Simulation summary

BLYP gives ScBi2AlGaN5 (Cm) (on the lattice of ScIn2AlGaN5) a calculated band gap of 0.00 eV.
PBEsol predicts that tetragonal Co-Ir-Ni-Ga compound Co2IrNi3Ga2 (P-4m2) has a volume per atom of 11.6 A^3/atom.
PBEsol gives tetragonal YBa2Cu3O6 (remark: doubtful) an average DOS within approximately ±0.4 eV of the Fermi level of 0.385 states/eV per atom.
rSCAN gives rhombohedral C1 N4 Ta5 (R-3m) (at 6 GPa) an average DOS within approximately ±0.2 eV of the Fermi level of 0.339 states/eV per atom.
PET-OMat-S (machine-learned potential) gives SrFeBi2O6 (R3) (+2% uniaxial strain along [0001]) a strain energy of 1.673 meV atom⁻¹ and a uniaxial stress σ (positive in tension) of 1.668 GPa.
LDA gives monoclinic Nb-W compound Nb6W (C2/m) an average DOS within approximately ±0.2 eV of the Fermi level of 1.257 states/eV per atom.
HSEsol predicts that hexagonal As1 C2 Mn4 Si1 (P-6m2) (remark: not the ground state) has a magnetic moment per atom of 1.48 μ_B/atom.
r2SCAN+rVV10 gives monoclinic F2 H4 O2 Zn1 (C2/m) an average of the 6 shortest interatomic distances from the Zn site of 2.054 Å.
r2SCAN+rVV10 predicts that hexagonal NiWP2 (nickel tungsten phosphide) (P6_3/mmc) has a ΔEf of -0.52 eV atom⁻¹.
PET-OMAD-S (machine-learned potential) gives hexagonal N2 Te1 Zr2 (P6_3/mmc) a Hill shear modulus of 67.48 GPa, a Young's modulus (Voigt–Reuss–Hill average) of 173.8 GPa, a c11 of 232.5 GPa, a c12 of 117.6 GPa, a c13 of 79.90 GPa and a c33 of 215.4 GPa.
PBEsol+SOC predicts that Y3Tl (Pm-3m) has an average DOS within approximately ±0.2 eV of the Fermi level of 1.433 states/eV per atom.
MS-PBEl predicts that tetragonal Ba1 F1 P1 Ru1 (P4/nmm) (uniaxial ε_[100] = +2%, ε⊥ = 0) has a calculated band gap of 0.00 eV.
rVV10 predicts that monoclinic C2H4N2Te2 (P2_1/c) has a me* of 1.17 m0.
MS1 predicts that orthorhombic Mn-Fe-Pd compound MnFe8Pd3 (Pmmm) has an average DOS within approximately ±0.4 eV of the Fermi level of 0.668 states/eV per atom, a degree of spin polarisation around EF of -55.14 % and a largest on-site spin moment of 3.766 Bohr magnetons.
SevenNet-l3i5 (machine-learned potential) gives rhombohedral RbPtF6 (rubidium platinum fluoride) (R-3m) a c44 of 2.33 GPa, a ν (Hill average) of 0.342, a polycrystalline longitudinal sound velocity of 2.039 km s⁻¹, a transverse sound velocity vt of the polycrystalline aggregate of 0.999 km s⁻¹ and a θD from the mean sound velocity of 129.8 K.
HSE06 gives orthorhombic Li8ZrSnO8 (lithium zirconium tin oxide) (Amm2) (remark: doubtful) a harmonic mean of the directional hole effective masses of 4.753 m0.
r2SCAN gives monoclinic Pb2Sn3HgTe6 (lead tin mercury telluride) (C2/m) (-0.8% [010] uniaxial strain) a maximum distance from Hg to its first-shell neighbors of 3.299 Å and a strain averaged over the two transverse directions of 0.275 %.
r2SCAN+rVV10 gives orthorhombic Al1 Ga1 S2 Te1 (Pmm2) (applied [100]–[001] shear of +3%) (remark: doubtful) a me* of 0.54 m0.
LDA predicts that rhombohedral Cd3 Se1 Sn1 Te3 (R3m) has a volume per atom of 26.2 A^3/atom.
r2SCAN predicts that In2TiF6 (P-3m1) (+2.4% uniaxial strain along [1-100], other dimensions held) has a strain energy of -0.044 meV atom⁻¹ and a uniaxial stress σ (positive in tension) of 0.577 GPa.
r2SCAN gives tetragonal Ni-Ag-Sn compound Ni3Ag3Sn2 (P4mm) (-3.6% biaxial strain parallel to (001), zero out-of-plane strain) a calculated band gap of 0.00 eV.
PBEsol+DMFT gives tetragonal WV2O6 (tungsten vanadium oxide) (P4_2/mnm) a calculated band gap of 0.73 eV.
PBEsol gives trigonal PbSrSc4O8 (lead strontium scandium oxide) (P-31m) (remark: without LO-TO splitting) a highest Γ-point phonon frequency of 823 cm-1.
LDA+SOC predicts that Cu7Ag (Fm-3m) (on the lattice of Pd7Ag) has an average DOS within approximately ±0.2 eV of the Fermi level of 0.351 states/eV per atom, a c11 of 70.04 GPa and a c12 of 35.53 GPa.
r2SCAN+D3(BJ) predicts that tetragonal CuScTe2 (copper scandium telluride) (P-4m2) has a me* of 0.91 m0.
BEEF-vdW gives triclinic H1 P1 Rb1 (P1) (lattice parameters set to CsPH values) a me* of 0.56 m0.
B3LYP gives cubic F1 Li3 O4 S1 (P-43m) a calculated min. direct gap of 9.521 eV.
HSE06 predicts that tetragonal Rh-Co-Al compound Rh4CoAl5 (P4/mmm) has a volume per atom of 12.9 A^3/atom.
LDA gives tetragonal F2 Xe1 (I4/mmm) (at 4 GPa) a calculated min. direct gap of 2.338 eV.
r2SCAN gives rhombohedral Mg3Pb4S7 (magnesium lead sulfide) (R-3m) (at 6 GPa) a volume per atom of 20.9 A^3/atom.
r2SCAN predicts that monoclinic Y-Co-Pt-Pd compound Y4CoPtPd (P2/m) has a volume per atom of 22.7 A^3/atom.
PET-MAD-S 1.6+D3(BJ) (machine-learned potential) predicts that trigonal At2 Ca1 (P-3m1) has a c44 of 7.99 GPa and a ν (Hill average) of 0.269.